Simulation summary

Pr2ZrSe5 (praseodymium zirconium selenide) (Pnma) | r2SCAN meta-GGA (remark: 4f levels left out) | energy above the convex hull: 0.0 meV/atom | volumetric mass density: 6.38 g/cm^3